First-principles data

1. C4MoReW2 in Amm2: PBEsol shear modulus 301 GPa, Young's modulus 727 GPa
2. CuYZn4(11-22) slab in P-6m2: PBEsol surface energy 1.53 J/m2
3. BaBiKO7U in P2_1/m: r2SCAN lattice thermal conductivity along a at 300 K by the Boltzmann equation in r2SCAN 1.58 W/(m K), lattice thermal conductivity along b at 300 K by the Boltzmann equation in r2SCAN 1.53 W/(m K), lattice thermal conductivity along c at 300 K by the Boltzmann equation in r2SCAN 1.35 W/(m K), free path beyond which half of the heat is carried at 300 K by the Boltzmann equation in r2SCAN 4.3 nm, mean lattice thermal conductivity with one isotope of each element at 300 K by the Boltzmann equation in r2SCAN 1.48 W/(m K), share of the heat-carrying phonons' scattering that is by four-phonon collisions at 300 K by the Boltzmann equation in r2SCAN 14.8 %
4. MgTi3N4 in Pm-3m: r2SCAN least plasma energy over polarisations 5.61 eV, ratio of the second-greatest to the greatest of the three principal plasma energies 1, share of sunlight that a flat surface absorbs 48 %, transmittance of daylight through a film 10 nm thick 70 %, plasmonic quality −ε1/ε2 at 633 nm 0.00, reflectance at 633 nm 10 %